First-principles data

| formula | symmetry | case | theory | remark | result |
|---|---|---|---|---|---|
| InAl7N8 | Cm | neutral Al vacancy (site 2 of 5), 32-atom cell | HSE06 | doubtful | calculated widest gap in the density of states around EF 1.440 eV |
| Au3Ag7Sn | P3m1 | neutral O interstitial, 33-atom cell | PBEsol | - | density of states within about 0.4 eV of the Fermi energy 0.282 states/eV per atom |
| lutetium pyrogermanate | C2/m | - | SevenNet-0 (machine-learned potential) | - | Debye temperature from elastic wave velocities 390.6 K |
| ScInMnSe3(110) surface | Cmcm | t_film = 11.1 Å | r2SCAN | not the ground state | electron work function 4.58 eV |